{"compound": "Mn3Co", "space_group": "Fm-3m", "system": "(110) surface, 4.0 Å film", "method": "DFT-PBEsol", "remark": "doubtful", "surface energy [J/m2]": 2.5}
{"compound": "In2AlAs2Sb", "space_group": "Cm", "system": "(010) surface, 10.8 Å film", "method": "TPSS", "remark": "doubtful: it includes the strain energy of another functional's geometry", "surface energy [J/m2]": 0.4}
{"compound": "Ga5Al3P2As6", "space_group": "Pm", "system": "neutral Ga-on-P antisite (next to 2 Al and 2 Ga), 32-atom cell, from the pure elements", "method": "optPBE-vdW", "remark": "doubtful: it includes the strain energy of another functional's geometry", "formation energy [eV]": 2.6}
{"compound": "Cu3TiHf", "space_group": "P4/nmm", "method": "DFT-PBEsol", "formation energy [eV/atom]": -0.1}